DFT results

Crystal & Case & Theory & Remark & Core-level P 2p binding-energy shift (relative to the perfect crystal) [eV] \\
\hline
cubic gallium phosphide & tellurium substitutional on phosphorus, charge +1, atom: P with 4 Ga at 2.33 to 2.37 Å, 3.9 Å from the defect & PBEsol ΔSCF on r²SCAN geometries & such values missed their lab check, which had only other elements; one k-point can split like atoms by about 0.3 eV & 0.32 \\